Simulation summary

Task: estimate the HISS result for interstitial N in monoclinic HfO2 [P21/c] (net spin 1 μB at charge +2 and 0 μB at charge +1) (remark: the host also self-traps holes; such values missed their lab check).
Answer: Eem^vert (h⁺ capture, initial q = +1) 0.63 eV and Franck-Condon photoionization energy for hole release from charge +2 4.77 eV

Task: estimate the hybrid DFT (HSE06) result for substitutional S on the N site in β-silicon nitride [No. 176] (3-coordinate N site, mean N–Si bond length 1.74 Å, spin-only moments 0 μB (charge -1) and 1 μB (charge -2), charge -1 in a higher-lying local minimum) (remark: it has rearranged away from the named sites; one charge is never the lowest (negative U); such energies were too low in their lab check).
Answer: vertical optical emission energy, conduction band to defect, charge -1 before capture 0.18 eV, vertical photoionization energy for electron emission from charge state -2 2.56 eV, Eem^vert (h⁺ capture, initial q = -2) 3.21 eV and Franck-Condon photoionization energy for hole release from charge -1 5.58 eV

Task: estimate the HISS result for Te on Si's site in diamond cubic Si [Fd-3m] (net spin 1 μB at charge +1 and 0 μB at charge 0) (remark: such values missed their lab check).
Answer: vertical optical emission energy, conduction band to defect, charge +1 before capture 0.11 eV, vertical photoionization energy for electron emission from charge state 0 0.14 eV, Eem^vert (h⁺ capture, initial q = 0) 1.28 eV and Franck-Condon photoionization energy for hole release from charge +1 1.31 eV